Task: estimate the r2SCAN+rVV10 result for wurtzite AlN with Ca on 16.7% of the cation sites and Ti on 16.7% of the cation sites ((0001) film at -2% biaxial strain, one quasi-random Al32Ca8Ti8N48 cell).
Answer: effective coordination number (ECN) of N 3.5 and mean bond length around N 1.903 Å

Q: What does r2SCAN+rVV10 give for wurtzite Al0.67Sc0.33N containing 12.5 at.% yttrium relative to total cations (fully relaxed, single Al26Sc16Y6N48 SQS)?
A: The effective coordination number (ECN) of N is 3.7 and the mean bond length around N is 1.983 Å.

Q: What does r2SCAN+rVV10 give for Ca-Hf co-doped wurtzite AlN with 4.17% Ca and 4.17% Hf on the cation sites (fully relaxed, single Al44Ca2Hf2N48 SQS)?
A: The effective coordination number (ECN) of N is 3.9 and the mean bond length around N is 1.903 Å.

Q: What does r2SCAN+rVV10 give for Mg-Ti co-doped wurtzite AlN with 8.33% Mg and 8.33% Ti on the cation sites (film orientation (0001), -2% biaxial strain, Al40Mg4Ti4N48 simulation cell, one quasi-random structure)?
A: The effective coordination number (ECN) of N is 3.9 and the mean bond length around N is 1.884 Å.

Q: What does r2SCAN+rVV10 give for wurtzite Al0.67Sc0.33N with La on 16.7% of the cation sites ((0001) film at +3% biaxial strain, one quasi-random Al24Sc16La8N48 cell)?
A: The effective coordination number (ECN) of N is 3.4 and the mean bond length around N is 2.014 Å.

Task: estimate the r2SCAN+rVV10 result for zinc-blende-type AlN alloyed with Mg and Zr at cation fractions of 12.5% and 12.5%, respectively (fully relaxed, single Al36Mg6Zr6N48 SQS).
Answer: effective coordination number (ECN) of N 3.9 and mean bond length around N 1.931 Å

Task: estimate the r2SCAN+rVV10 result for wurtzite Al0.67Sc0.33N with Lu on 8.33% of the cation sites (stress-free, one quasi-random Al28Sc16Lu4N48 cell).
Answer: effective coordination number (ECN) of N 3.7 and mean bond length around N 1.968 Å

Q: What does r2SCAN+rVV10 give for Mg+Si co-substituted rocksalt AlN (cation-site fractions: 12.5% Mg, 12.5% Si) (fully relaxed, single Al36Mg6Si6N48 SQS)?
A: The effective coordination number (ECN) of N is 5.8 and the mean bond length around N is 2.013 Å.

Q: What does r2SCAN+rVV10 give for Ca-Hf co-doped wurtzite AlN with 16.7% Ca and 16.7% Hf on the cation sites (film orientation (0001), +1% biaxial strain, Al32Ca8Hf8N48 simulation cell, one quasi-random structure)?
A: The effective coordination number (ECN) of N is 3.5 and the mean bond length around N is 1.953 Å.

Task: estimate the r2SCAN+rVV10 result for Ga-Y co-doped wurtzite AlN with 8.33% Ga and 8.33% Y on the cation sites (fully relaxed, single Al40Ga4Y4N48 SQS).
Answer: effective coordination number (ECN) of N 3.8 and mean bond length around N 1.911 Å

Q: What does r2SCAN+rVV10 give for GaN in the flat-layer P6_3/mmc-type hexagonal structure (planarity imposed), with Mg on 25% and Zr on 25% of cation sites (fully relaxed, single Ga24Mg12Zr12N48 SQS)?
A: The effective coordination number (ECN) of N is 4.2 and the mean bond length around N is 2.058 Å.

Task: estimate the r2SCAN+rVV10 result for La-substituted Al0.83Sc0.17N in the zinc blende structure, with a La cation site fraction of 12.5% (fully relaxed, single Al34Sc8La6N48 SQS).
Answer: effective coordination number (ECN) of N 3.5 and mean bond length around N 1.949 Å

Q: What does r2SCAN+rVV10 give for Mg-Sn co-doped wurtzite AlN with 8.33% Mg and 8.33% Sn on the cation sites (fully relaxed, single Al40Mg4Sn4N48 SQS)?
A: The effective coordination number (ECN) of N is 3.9 and the mean bond length around N is 1.913 Å.

Q: What does r2SCAN+rVV10 give for wurtzite AlN with Mg on 16.7% of the cation sites and Hf on 16.7% of the cation sites ((0001) film at +3% biaxial strain, one quasi-random Al32Mg8Hf8N48 cell)?
A: The effective coordination number (ECN) of N is 3.8 and the mean bond length around N is 1.963 Å.

Task: estimate the r2SCAN+rVV10 result for wurtzite Al0.67Sc0.33N containing 8.33 at.% boron relative to total cations (film orientation (0001), -2% biaxial strain, Al28Sc16B4N48 simulation cell, one quasi-random structure).
Answer: effective coordination number (ECN) of N 3.1 and mean bond length around N 1.829 Å

Q: What does r2SCAN+rVV10 give for Mg-Nb co-doped wurtzite GaN with 16.7% Mg and 8.33% Nb on the cation sites (fully relaxed, single Ga36Mg8Nb4N48 SQS)?
A: The effective coordination number (ECN) of N is 3.9 and the mean bond length around N is 1.964 Å.

Q: What does r2SCAN+rVV10 give for In-doped layered hexagonal Al0.67Sc0.33N (8.33% of cation sites, layers held flat) (fully relaxed, single Al28Sc16In4N48 SQS)?
A: The effective coordination number (ECN) of N is 4.5 and the mean bond length around N is 2.033 Å.

Q: What does r2SCAN+rVV10 give for Ca-Si co-doped wurtzite AlN with 16.7% Ca and 16.7% Si on the cation sites (film orientation (0001), -3% biaxial strain, Al32Ca8Si8N48 simulation cell, one quasi-random structure)?
A: The effective coordination number (ECN) of N is 3.3 and the mean bond length around N is 1.847 Å.

Task: estimate the r2SCAN+rVV10 result for B-doped layered hexagonal Al0.67Sc0.33N (16.7% of cation sites, layers held flat) (in-plane lattice fixed to that of wurtzite (0001) at -2% biaxial strain, one Al24Sc16B8N48 special quasirandom structure).
Answer: effective coordination number (ECN) of N 2.5 and mean bond length around N 1.718 Å

Q: What does r2SCAN+rVV10 give for Li-Si co-doped wurtzite GaN with 12.5% Li and 25% Si on the cation sites (fully relaxed, single Ga30Si12Li6N48 SQS)?
A: The effective coordination number (ECN) of N is 3.6 and the mean bond length around N is 1.876 Å.

Q: What does r2SCAN+rVV10 give for rock salt Al0.75Sc0.25N with Ca on 6.25% of the cation sites and compensating vacancies on 2.08% of the N sites (stress-free, one quasi-random Al33Sc12Ca3N47 cell)?
A: The effective coordination number (ECN) of N is 5.5 and the mean bond length around N is 2.083 Å.

Q: What does r2SCAN+rVV10 give for Mg-Nb co-doped wurtzite GaN with 4.17% Mg and 2.08% Nb on the cation sites (fully relaxed, single Ga45Mg2NbN48 SQS)?
A: The effective coordination number (ECN) of N is 4.0 and the mean bond length around N is 1.949 Å.

Q: What does r2SCAN+rVV10 give for Ca+Ti co-substituted rocksalt GaN (cation-site fractions: 8.33% Ca, 8.33% Ti) (fully relaxed, single Ga40Ca4Ti4N48 SQS)?
A: The effective coordination number (ECN) of N is 5.6 and the mean bond length around N is 2.118 Å.

Task: estimate the r2SCAN+rVV10 result for wurtzite Ga0.75Sc0.25N with Lu on 8.33% of the cation sites (stress-free, one quasi-random Ga32Sc12Lu4N48 cell).
Answer: effective coordination number (ECN) of N 3.9 and mean bond length around N 1.996 Å